low-density a-InGaZnO₄ (ρ = 4.75 g/cm³), Ga atom (bonded to 4 O; 3.96 Å from the defect) at an O vacancy holding two H (charge 0; as two H on metals; the missing O was bonded to 1 In and 3 Zn; nearest metals Zn at 1.9 Å, In at 2.0 Å, Zn at 2.1 Å, Zn at 2.9 Å and Zn at 3.1 Å) | r2SCAN (remark: such values missed their lab check; a learned potential made the glass) | ⁷¹Ga quadrupolar coupling constant C_Q 15.9 MHz | asymmetry parameter of the nuclear quadrupole interaction 0.65
Ga-Zn-O in the amorphous phase (Ga:Zn at. ratio 5:1), Ga atom (bonded to 4 O; 3.45 Å from the defect) at an O vacancy (charge +2; the missing O was bonded to 3 Ga and 1 Zn; nearest metals Ga at 1.9 Å, Zn at 2.4 Å, Ga at 2.4 Å, Ga at 2.5 Å and Ga at 3.2 Å) | LAK on r²SCAN geometries (remark: such values missed their lab check; a learned potential made the glass) | ⁷¹Ga quadrupolar coupling constant C_Q 13.2 MHz
Ga-Zn-O in the amorphous phase (Ga:Zn at. ratio 2:1), Ga atom (bonded to 5 O; 3.70 Å from the defect) at interstitial H (charge -1; as a hydroxyl; nearest metals Zn at 2.4 Å, Zn at 2.5 Å, Zn at 2.6 Å, Zn at 2.8 Å and Ga at 2.8 Å) | HSE06 on r²SCAN geometries (remark: such values missed their lab check; a learned potential made the glass; metals trap two of the electrons, and in HSE06 such forms are almost never as stable as charge +1; includes a lasting rearrangement of the glass) | ⁷¹Ga quadrupolar coupling constant C_Q -11.8 MHz
amorphous In-Ga-Zn oxide (In:Ga:Zn = 3:2:1), Ga atom (bonded to 4 O at 1.81 to 1.94 Å), defect-free, quenched sample 1 | r2SCAN (remark: such values missed their lab check; a learned potential made the glass) | ⁷¹Ga quadrupolar coupling constant C_Q -22.6 MHz | asymmetry parameter of the nuclear quadrupole interaction 0.34
non-crystalline Ga₂O₃, Ga atom (bonded to 5 O at 1.85 to 2.13 Å), defect-free quenched configuration #2 | r²SCAN with semicore states (remark: such values missed their lab check; a learned potential made the glass) | ⁷¹Ga quadrupolar coupling constant C_Q -19.1 MHz
amorphous oxide with a metal composition of In:Ga:Zn = 3:1:1, Ga atom (bonded to 4 O at 1.84 to 1.89 Å), defect-free quenched configuration #3 | r2SCAN (remark: such values missed their lab check; a learned potential made the glass) | ⁷¹Ga quadrupolar coupling constant C_Q 14.1 MHz | asymmetry parameter of the nuclear quadrupole interaction 0.61
amorphous oxide with a metal composition of In:Ga:Zn = 1:1:2, Ga atom (bonded to 4 O; 3.83 Å from the defect) at interstitial H (charge +1; as a hydroxyl; nearest metals Zn at 2.3 Å, Zn at 2.6 Å, Zn at 2.6 Å, In at 2.7 Å and In at 2.8 Å) | HSE06 on r²SCAN geometries (remark: such values missed their lab check; a learned potential made the glass) | ⁷¹Ga quadrupolar coupling constant C_Q 13.9 MHz
amorphous oxide with a metal composition of In:Ga:Zn = 1:3:2, Ga atom (bonded to 4 O; 3.10 Å from the defect) at an O vacancy holding one H (charge -1; as H on metal; the missing O was bonded to 3 Ga; nearest metals Ga at 1.6 Å, Ga at 1.8 Å, Ga at 2.1 Å, Ga at 3.4 Å and Ga at 3.6 Å) | LAK on r²SCAN geometries (remark: such values missed their lab check; a learned potential made the glass; metals trap two of the electrons, and in HSE06 such forms are almost never as stable as charge +1) | ⁷¹Ga quadrupolar coupling constant C_Q 10.7 MHz
amorphous In-Ga oxide (In:Ga = 1:2), Ga atom (bonded to 6 O; to 5 O without the defect; 3.55 Å from the defect) at an O vacancy (charge +2; the missing O was bonded to 1 In and 2 Ga; nearest metals In at 1.9 Å, Ga at 2.0 Å, Ga at 2.1 Å, In at 3.3 Å and In at 3.4 Å) | r2SCAN (remark: such values missed their lab check; a learned potential made the glass; includes a lasting rearrangement of the glass) | ⁷¹Ga quadrupolar coupling constant C_Q -7.8 MHz | asymmetry parameter of the nuclear quadrupole interaction 0.62
amorphous oxide with a metal composition of In:Ga:Zn = 1:3:6, Ga atom (bonded to 6 O at 1.91 to 2.10 Å), defect-free quenched configuration #3 | HSE06 on r²SCAN geometries (remark: such values missed their lab check; a learned potential made the glass) | ⁷¹Ga quadrupolar coupling constant C_Q 6.9 MHz
amorphous In-Ga-Zn oxide (In:Ga:Zn = 1:4:1), Ga atom (bonded to 4 O and 1 H; to 4 O without the defect; 1.55 Å from the defect) at an O vacancy holding two H (charge +2; as one H on metal and a hydroxyl; the missing O was bonded to 1 In and 2 Ga; nearest metals Ga at 1.6 Å, Ga at 2.0 Å, In at 2.6 Å, Ga at 3.2 Å and Ga at 3.3 Å) | HSE06 on r²SCAN geometries (remark: such values missed their lab check; a learned potential made the glass) | ⁷¹Ga quadrupolar coupling constant C_Q 16.4 MHz
amorphous In-Ga-Zn oxide (In:Ga:Zn = 2:1:1), Ga atom (bonded to 4 O at 1.79 to 1.88 Å), defect-free, quenched sample 5 | r²SCAN with semicore states (remark: such values missed their lab check; a learned potential made the glass) | ⁷¹Ga quadrupolar coupling constant C_Q -15.8 MHz
In-Ga-O in the amorphous phase (In:Ga at. ratio 3:1), Ga atom (bonded to 5 O at 1.86 to 2.04 Å), defect-free quenched configuration #1 | LAK on r²SCAN geometries (remark: such values missed their lab check; a learned potential made the glass) | ⁷¹Ga quadrupolar coupling constant C_Q 10.3 MHz
amorphous oxide with a metal composition of In:Ga:Zn = 1:1:4, Ga atom (neighbours O at 1.81, 1.81 and 1.84 Å; H at 1.73 Å; nearest metal Zn at 2.72 Å; 1.73 Å from the defect) at an O vacancy holding two H (charge 0; as two H on metals; the missing O was bonded to 1 Ga and 2 Zn; nearest metals Zn at 1.8 Å, Zn at 1.9 Å, Ga at 2.4 Å, Zn at 3.3 Å and Ga at 3.3 Å) | LAK on r²SCAN geometries (remark: such values missed their lab check; a learned potential made the glass) | ⁷¹Ga quadrupolar coupling constant C_Q 18.4 MHz | asymmetry parameter of the nuclear quadrupole interaction 0.61
amorphous oxide with a metal composition of In:Ga:Zn = 1:2:1, Ga atom (bonded to 5 O at 1.87 to 1.98 Å), defect-free quenched configuration #4 | r2SCAN (remark: such values missed their lab check; a learned potential made the glass) | ⁷¹Ga quadrupolar coupling constant C_Q 14.8 MHz | asymmetry parameter of the nuclear quadrupole interaction 0.10
amorphous oxide with a metal composition of In:Ga:Zn = 2:2:1, Ga atom (bonded to 4 O at 1.81 to 1.92 Å), defect-free quenched configuration #2 | r2SCAN (remark: such values missed their lab check; a learned potential made the glass) | ⁷¹Ga quadrupolar coupling constant C_Q 15.4 MHz | asymmetry parameter of the nuclear quadrupole interaction 0.69
amorphous In-Ga-Zn oxide (In:Ga:Zn = 5:1:3), Ga atom (bonded to 4 O at 1.83 to 1.86 Å), defect-free, quenched sample 2 | LAK on r²SCAN geometries (remark: such values missed their lab check; a learned potential made the glass) | ⁷¹Ga quadrupolar coupling constant C_Q 10.6 MHz
Ga-Zn-O in the amorphous phase (Ga:Zn at. ratio 1:1), Ga atom (bonded to 5 O; 2.36 Å from the defect) at interstitial H (charge -1; as a hydroxyl; nearest metals Ga at 2.4 Å, Zn at 2.4 Å, Zn at 2.7 Å, Zn at 3.1 Å and Zn at 3.2 Å) | r2SCAN (remark: such values missed their lab check; a learned potential made the glass; metals trap two of the electrons, and in HSE06 such forms are almost never as stable as charge +1; includes a lasting rearrangement of the glass) | ⁷¹Ga quadrupolar coupling constant C_Q -15.7 MHz | asymmetry parameter of the nuclear quadrupole interaction 0.72
amorphous oxide with a metal composition of In:Ga:Zn = 4:2:3, Ga atom (bonded to 4 O at 1.81 to 1.87 Å) (the lower in coupling of 2 such), defect-free quenched configuration #1 | r2SCAN (remark: such values missed their lab check; a learned potential made the glass; the sign means little, as η is near 1) | ⁷¹Ga quadrupolar coupling constant C_Q 12.7 MHz | asymmetry parameter of the nuclear quadrupole interaction 1
amorphous In-Ga oxide (In:Ga = 1:1), Ga atom (bonded to 4 O at 1.81 to 1.87 Å), defect-free, quenched sample 1 | r2SCAN (remark: such values missed their lab check; a learned potential made the glass) | ⁷¹Ga quadrupolar coupling constant C_Q 12.5 MHz | asymmetry parameter of the nuclear quadrupole interaction 0.67